DFT results

gas-phase dissociation SnMe3(dmp) → SnMe3 + dmp, dmp: 3-dimethylaminopropyl | PBE0-D3(BJ)//ωB97X-D3(BJ) (remark: not checked against measurements) | bond cleavage energy at 0 K: 2.79 eV
Mg(NH₂)(g) dissociating to Mg(g) and NH₂(g) | r2SCAN-D4//ωB97X-D3(BJ) (remark: not checked against measurements) | bond cleavage energy at 0 K: 2.05 eV